## MgGa2HfO6 [No. 146]
r2SCAN+D3(BJ) results
average ε∞: 3.925
static refractive index n(0) averaged over directions: 1.981
refractive index difference ne − no: -0.045